Simulation summary

Within DFT-LDA, a (110) slab of Ir2CoZn (t ≈ 8 Å, outermost Co atoms replaced with Fe) is found to have a workfunction of 5.09 eV.